Computed values

Task: estimate the mBEEF result for the (10-11) facet of rhombohedral InCrO3 (space group #148) (8.6 Å thick film).
Answer: ionization potential 5.65 eV

Q: What does HSE12 give for the (11-20) facet of rhombohedral Na4AgI5 (space group #166) (4.5 Å thick film)?
A: The computed smallest valence-to-conduction band gap at the same k-point is 4.202 eV.

Q: What does r2SCAN meta-GGA give for a sulfur atom occupying a bromine lattice site (4-fold site) in orthorhombic TlSnBr3 (space group #63) (substitution level 1/18) (remark: doubtful)?
A: The ΔE_sub is 1.35 eV.

Task: estimate the DFT-LDA result for CuAg3Hg2Sn2S4Se4 (space group P1) (remark: doubtful: it includes the strain energy of another functional's geometry).
Answer: energy of mixing ΔE_mix (reference states: Cu2HgSnS2Se2 and Ag2HgSnS2Se2, both in space group P1) 2.796 meV/atom

Q: What does HSE06 hybrid DFT give for the (010) facet of orthorhombic BaSr2FeO5 (space group #71) (8.8 Å thick film)?
A: The DOS within ~0.2 eV of E_F is 0.045 states/eV per atom, the near-E_F spin polarization is -23.47 % and the maximum local spin moment is 4.014 μB.

Q: What does HISS give for the (010) facet of monoclinic CaZnAs (space group #12) (12.6 Å thick film)?
A: The computed smallest valence-to-conduction band gap at the same k-point is 1.228 eV.

Q: What does r2SCAN meta-GGA give for a hafnium atom occupying a zirconium lattice site (site 3 of 5) in tetragonal ScZr12Zn3 (space group #123) (substitution level 1/24)?
A: The ΔE_sub is 0.13 eV.

Q: What does HSEsol give for a scandium atom occupying a hafnium lattice site (10-fold site) in tetragonal Hf3Te2 (space group #139) (substitution level 1/15)?
A: The DOS within ~0.4 eV of E_F is 0.421 states/eV per atom.

Q: What does HSE06 hybrid DFT give for rhombohedral Ca3MoO6 (space group #148)?
A: The computed maximum gap around the Fermi energy is 4.115 eV and the computed highest occupied to lowest unoccupied eigenvalue gap is 4.115 eV.

Q: What does DFT (PBEsol) give for the (10-10) surface of ZnRhF6 (space group R-3) (7.2 Å film)?
A: The DOS within ~0.2 eV of E_F is 0.660 states/eV per atom, the near-E_F spin polarization is -94.80 % and the maximum local spin moment is 0.641 μB.

Task: estimate the WC result for monoclinic LiCu2TaSeS3 (space group #8) (remark: doubtful).
Answer: direction-averaged hole mass m_h (harmonic mean) 0.823 mₑ

Task: estimate the DFT (PBEsol) result for the (010) facet of orthorhombic Mo2Si3C5 (space group #44) (15.3 Å thick film).
Answer: DOS within ~0.2 eV of E_F 0.541 states/eV per atom

Task: estimate the MACE-MPA-0 (machine-learned potential) result for the (010) surface of NbVMo2B4 (space group Amm2) (6.3 Å film).
Answer: E_surf 3.34 J/m2

Q: What does MACE-MPA-0 (machine-learned potential) give for a zinc atom occupying a gallium lattice site in tetragonal ScAg2GaS4 (space group #82) (substitution level 1/5)?
A: The ΔE_sub is 0.46 eV.

Task: estimate the r²SCAN+rVV10 result for a potassium atom occupying a sodium lattice site (site 1 of 2) in rhombohedral Na2SrSnCl6 (space group #146) (substitution level 1/8).
Answer: computed maximum gap around the Fermi energy 3.967 eV and computed highest occupied to lowest unoccupied eigenvalue gap 3.967 eV

Q: What does DFT (PBEsol) give for the (001) facet of tetragonal RuPd2NiGe2 (space group #137) (12.7 Å thick film)?
A: The E_surf is 1.41 J/m2.

Q: What does r2SCAN meta-GGA give for a neutral Hf-on-V antisite in HfTa2VC3 (space group R3m) (28-atom cell)?
A: The DOS within ~0.4 eV of E_F is 0.499 states/eV per atom.

Q: What does rVV10 give for monoclinic ordered HfS0.5Se1.5 (space group #11)?
A: The frequency of the lowest Γ-point optical mode (negative values denote imaginary frequencies) is 37.37 cm^-1.

Task: estimate the DFT (PBEsol) result for the (10-11) facet of trigonal LaAl2C2 (space group #164) (8.2 Å thick film).
Answer: E_surf 1.43 J/m2

Task: estimate the DFT (PBEsol) result for triclinic Pd3Bi2MnO8 (space group #2).
Answer: DOS within ~0.4 eV of E_F 0.219 states/eV per atom, near-E_F spin polarization -36.71 % and maximum local spin moment 2.372 μB

Task: estimate the DFT (PBEsol) result for the (100) facet of orthorhombic ordered Mg0.5Zn0.5O (space group #59) (9.0 Å thick film).
Answer: E_surf 1.93 J/m2

Q: What does HSE06 hybrid DFT give for In2GaAl2As5 (space group C2/m)?
A: The DOS within ~0.4 eV of E_F is 0.376 states/eV per atom.

Task: estimate the DFT (PBEsol) result for neutral copper on the palladium site (site 2 of 4) in tetragonal Pd9CuIn2 (space group #123) (supercell size: 24 atoms, reference: pure elements).
Answer: defect formation energy 0.23 eV

Q: What does r2SCAN meta-GGA give for the (100) facet of orthorhombic CsTlCu2Cl4 (space group #23) (11.1 Å thick film)?
A: The E_surf is 0.10 J/m2.